Simulation summary

crystal & space group & system & method & electron affinity [eV] \\
\hline
Sr$_{2}$P$_{4}$O$_{12}$·6H$_{2}$O (100) & P$\bar{1}$, triclinic & terminated by OH$_{2}$ (out of PO$_{3}$H$_{2}$) over Sr, O, 2 O, PO$_{2}$ (out of PO$_{3}$H$_{2}$) and H, from the bulk band edges & DFT-HSE06 & 0.72 \\
Ba$_{3}$SrO$_{4}$ (130) & Cmmm, orthorhombic & terminated by a half-occupied layer of Ba over O, from the bulk band edges & DFT-r2SCAN & 0.12 \\
Ba$_{3}$CrO$_{5}$ (112) & I4/mcm, tetragonal & terminated by a half-occupied layer of Ba over O, from the bulk band edges & r²SCAN+U & 0.09 \\
rubidium hydroxide (010) & Cmc2$_{1}$, orthorhombic & terminated by H over O, from the bulk band edges & DFT-r2SCAN & -0.44 \\
cubic strontium hafnate (100) & - & terminated by HfO$_{2}$ over SrO, from the bulk band edges & DFT-HSE06 & 0.42 \\
Ca$_{3}$MnFe$_{2}$O$_{8}$ (100) & P2$_{1}$, monoclinic & terminated by a half-occupied layer of O over O, from the bulk band edges & DFT-HSE06 & 3.71 \\
delafossite cuprous ferrite (01$\bar{1}$2) & R$\bar{3}$m, rhombohedral & terminated by O over CuFe, from the bulk band edges & r²SCAN+U & 4.16 \\
BaSnO2 & P21/c & (001) surface, ending in O over Ba2Sn2O2, from the bulk band edges & DFT-HSE06 & 1.35 \\
As2TeSe2 & C2/m & (201) surface, ending in Se over Se and AsTe, from the bulk band edges & r²SCAN+rVV10 & 4.51 \\
ZrP2O6F2 & P-3m1 & (0001) surface, ending in F over P, from the bulk band edges & r²SCAN+rVV10 & 3.50 \\
Cd$_{4}$OS$_{3}$ (100) & Pmn2$_{1}$, orthorhombic & terminated by Cd over 2 S, from the bulk band edges & DFT-HSE06 & 5.16 \\
Ba8AgBi5 & I-4 & (001) surface, ending in half a plane of Ag over 2 Ba, from the bulk band edges & DFT-HSE06 & 2.09 \\
Sr$_{4}$Te$_{3}$Se (10$\bar{1}$) & P2/c, monoclinic & terminated by Sr$_{4}$Te$_{3}$Se over Sr$_{4}$Te$_{3}$Se, from the bulk band edges & DFT-HSE06 & 2.35 \\
Zn$_{4}$Te$_{3}$Se (110) & P$\bar{4}$3m, cubic & terminated by Zn$_{2}$Te$_{2}$ over Zn$_{2}$TeSe, from the bulk band edges & r²SCAN+rVV10 & 3.92 \\
BaSr$_{3}$Ti$_{4}$O$_{12}$ (110) & I4mm, tetragonal & terminated by a half-occupied layer of O over BaSrTi$_{2}$O$_{2}$, from the bulk band edges & DFT-HSE06 & 3.49 \\
Zn3Te2Se & Cc & (010) surface, ending in Zn2TeSe over Zn, from the bulk band edges & r²SCAN+rVV10 & 3.76 \\